GGA-PBEsol gives HfIn₂ (010) in Cmmm (13.5 Å thick film) a surface energy of 1.27 J/m².

HSE06 hybrid DFT gives the (010) surface of Ba2RuO2Se2 in C2/m (4.0 Å film) (remark: doubtful: it includes the strain energy of another functional's geometry) a surface energy of 0.54 J/m².

r²SCAN+rVV10 gives the (11-20) surface of IrRhNi2Al4 in R-3m (6.2 Å film) a surface energy of 1.94 J/m².

DFT-LDA predicts that ordered K₀.₅Li₀.₅CuCl₂ (001) in I222 (8.0 Å thick film) has a surface energy of 0.20 J/m².

GGA-PBEsol gives the (110) surface of In3P2Sb in Cmc21 (8.4 Å film) a surface energy of 0.47 J/m².

GGA-PBEsol gives the (110) surface of Ni4CuAl5 in P4/mmm (8.2 Å film) a surface energy of 1.67 J/m².

PET-OMat-S (machine-learned potential) gives Sr₂Au₂Bi (110) in Cmmm (13.5 Å thick film) a surface energy of 0.62 J/m².

GGA-PBEsol predicts that Pd₅Au₄Bi (110) in P4/mmm (4.7 Å thick film) has a surface energy of 1.09 J/m².

MEAM (force field) gives MnCo₅ (110) in P4/mmm (10.3 Å thick film) a surface energy of 2.00 J/m².

r2SCAN meta-GGA gives Sr₅O₄ (100) in I4/m (8.2 Å thick film) a surface energy of 0.64 J/m².

r2SCAN meta-GGA predicts that Co₃Al (110) in Fm3̄m (4.0 Å thick film) has a surface energy of 2.18 J/m².

HISS gives Ta₃WC₃ (112̄0) in R3m (7.7 Å thick film) (remark: doubtful: it includes the strain energy of another functional's geometry) a surface energy of 3.67 J/m².